Calculated properties

With r²SCAN, we obtain for a lead dopant on a copper site (PbCu) in CaCu2O3 in Pmmn (sublattice concentration 1/16) a mean distance between the dopant and its 4 nearest neighbours of 2.339 Å and a volumetric strain based on volume per atom of 2.343 %.